Pb2VO2F5 (space group #2), Ag_Pb (site 1 of 2), 1 in 8 by HSE06 => length of lattice vector a 5.860 Å, length of lattice vector b 7.221 Å, c 8.124 Å, mean dopant–neighbour distance over the 8 closest atoms 2.532 Å, relative change in volume per atom -1.358 %
BaZnPb (space group #194), Mg_Zn, 1 in 8 by r2SCAN => length of lattice vector a 4.831 Å, c 9.917 Å, mean dopant–neighbour distance over the 3 closest atoms 2.836 Å, relative change in volume per atom 0.951 %
Cd3HgSe4 (space group Pm) by r2SCAN => length of lattice vector a 7.097 Å, length of lattice vector b 4.351 Å, c 7.524 Å, β angle of the conventional unit cell 90.00 degrees
LaZnSi (space group #194), Ge_Si, 1 in 12 by r2SCAN => length of lattice vector a 4.218 Å, c 17.64 Å, mean dopant–neighbour distance over the 3 closest atoms 2.478 Å, relative change in volume per atom 0.206 %
scheelite zirconium orthogermanate, Cu_Ge, 1 in 4 by r2SCAN => length of lattice vector a 4.894 Å, c 10.52 Å, mean dopant–neighbour distance over the 4 closest atoms 1.863 Å, relative change in volume per atom 0.098 %
Ti2MoSi2 (space group #127) by r2SCAN => length of lattice vector a 6.513 Å, c 3.477 Å
chalcopyrite CdSnAs2 (space group I-42d) by r2SCAN => length of lattice vector a 6.153 Å, c 12.00 Å [experiment: a = 6.089, c = 11.925 Å (chalcopyrite, 298 K)]
ZnSnSb2 (space group I-42d), Be substituting for Zn, 1 in 8 by r2SCAN => length of lattice vector a 6.290 Å, c 12.59 Å, mean dopant–neighbour distance over the 4 closest atoms 2.505 Å, relative change in volume per atom -1.368 %
TbIr2Ge2, thin (100)-oriented layer, about 8 Å thick by PBEsol => length of lattice vector a 4.171 Å, length of lattice vector b 10.06 Å, mean NN distance 2.545 Å, geometric thickness (center to center of the outermost atoms) 6.683 Å
LaGa2Si2 (space group P-3m1) by r2SCAN => length of lattice vector a 4.290 Å, c 6.836 Å
BaFe2P2O8 (space group #148), Sn_P, 25% Sn by r2SCAN => length of lattice vector a 4.924 Å, c 24.33 Å, mean dopant–neighbour distance over the 4 closest atoms 1.948 Å, relative change in volume per atom 6.635 %
Au5Ag6Ga (space group #71) by r2SCAN => length of lattice vector a 4.031 Å, length of lattice vector b 8.470 Å, c 12.13 Å, D_calc 13.65 g/cm^3, mean NN distance 2.839 Å, minimum distance between any two atoms 2.769 Å
zinc-blende beryllium telluride, S_Te, 1 in 27 by r2SCAN => length of lattice vector a 5.631 Å, mean dopant–neighbour distance over the 4 closest atoms 2.211 Å, relative change in volume per atom -1.471 %
epsilon-elemental iron, Ta_Fe, 1 in 36 by r2SCAN => length of lattice vector a 2.539 Å, c 4.409 Å, mean dopant–neighbour distance over the 12 closest atoms 2.653 Å, relative change in volume per atom 24.80 %
Fr2MnCl4 (space group #139), O_Cl (next to 2 Mn), 1 in 16 by PBEsol => length of lattice vector a 5.078 Å, c 16.83 Å, mean dopant–neighbour distance over the 2 closest atoms 1.810 Å, relative change in volume per atom -1.486 %
Al4PAs3 (space group I-42m), Ge substituting for P, 1 in 5 by r2SCAN => length of lattice vector a 5.649 Å, c 11.26 Å, mean dopant–neighbour distance over the 4 closest atoms 2.444 Å, relative change in volume per atom 0.841 %
HfTiNi (space group #62) by r2SCAN => length of lattice vector a 6.378 Å, length of lattice vector b 4.209 Å, c 7.350 Å, D_calc 9.595 g/cm^3, mean NN distance 2.451 Å, mean interatomic distance between nickel and its 9 nearest neighbouring atoms 2.697 Å
ZrS2 (space group P63mc), Sb substituting for Zr, 1 in 8 by r²SCAN+D3(BJ) => length of lattice vector a 3.691 Å, c 11.78 Å, mean dopant–neighbour distance over the 6 closest atoms 2.585 Å, relative change in volume per atom 0.614 %
BaSiP2O8 (space group #12) by r2SCAN => length of lattice vector a 7.903 Å, length of lattice vector b 4.974 Å, c 7.658 Å
Na2PtSe2 (space group #36), Cd_Na (8-fold site), 1 in 12 by r2SCAN => length of lattice vector a 3.707 Å, length of lattice vector b 10.68 Å, c 11.35 Å, mean dopant–neighbour distance over the 8 closest atoms 3.109 Å, relative change in volume per atom -0.341 %
MgRhPdZn (space group F-43m) by r2SCAN => length of lattice vector a 6.100 Å
ordered Ga0.75Al0.25As0.25Sb0.75 (space group #1) by r2SCAN => length of lattice vector a 4.266 Å, length of lattice vector b 7.381 Å, c 7.392 Å
FePd3 (space group #139) by r2SCAN => length of lattice vector a 3.872 Å, c 15.35 Å
NbFeRh6 (space group #123), Ni_Fe, 1 in 4 by r2SCAN => length of lattice vector a 5.409 Å, c 3.817 Å, mean dopant–neighbour distance over the 12 closest atoms 2.682 Å, relative change in volume per atom -0.282 %
D022 vanadium trialuminide (space group #139), La_V, 1 in 9 by PBEsol => length of lattice vector a 3.796 Å, c 8.409 Å, mean dopant–neighbour distance over the 12 closest atoms 2.900 Å, relative change in volume per atom 5.121 %
pentavanadium octasulfide (space group #12), Sc_V (site 1 of 3), 1 in 10 by PBEsol => length of lattice vector a 11.13 Å, length of lattice vector b 6.523 Å, c 7.893 Å, mean dopant–neighbour distance over the 6 closest atoms 2.499 Å, relative change in volume per atom 4.379 %
strontium yttrate (space group #63), Na_Sr, 25% Na by r2SCAN => length of lattice vector a 3.363 Å, length of lattice vector b 11.19 Å, c 11.01 Å, mean dopant–neighbour distance over the 6 closest atoms 2.642 Å, relative change in volume per atom -0.493 %
cupric molybdate-III (space group #2), Mg_Cu, 1 in 4 by r2SCAN (remark: not the ground state) => length of lattice vector a 4.711 Å, length of lattice vector b 4.876 Å, c 5.799 Å, mean dopant–neighbour distance over the 4 closest atoms 2.032 Å, relative change in volume per atom -1.069 %
EuCu2Ge2 (space group #69) by PBEsol => length of lattice vector a 5.810 Å, length of lattice vector b 5.814 Å, c 10.11 Å, D_calc 8.251 g/cm^3, mean NN distance 2.571 Å, mean interatomic distance between copper and its 4 nearest neighbouring atoms 2.423 Å
Sc2VNi9 (space group #123), Nb_V, 1 in 4 by r2SCAN => length of lattice vector a 3.624 Å, c 10.91 Å, mean dopant–neighbour distance over the 12 closest atoms 2.541 Å, relative change in volume per atom 0.884 %
B5N4As (space group #44), Cd_B (next to 4 N), 1 in 25 by r2SCAN => length of lattice vector a 2.738 Å, length of lattice vector b 13.93 Å, c 3.949 Å, mean dopant–neighbour distance over the 4 closest atoms 2.056 Å, relative change in volume per atom 4.057 %
PtSnSe (space group #29) by HSE06 => length of lattice vector a 6.285 Å, length of lattice vector b 6.301 Å, c 6.259 Å, D_calc 10.53 g/cm^3, mean NN distance 2.599 Å, mean interatomic distance between tin and its 4 nearest neighbouring atoms 2.640 Å